With LDA, we obtain for GaSbSe2Te (R3m) a density of states within about 0.2 eV of the Fermi level of 0.173 states/eV per atom. Calculations on a (10-10)-oriented slab of AgGeSc (thickness t ≈ 8 Å (ordered-cell indices), Au substitution at the outermost Ag sites) with GGA-PBEsol yield a density of states within about 0.2 eV of the Fermi level of 0.512 states/eV per atom.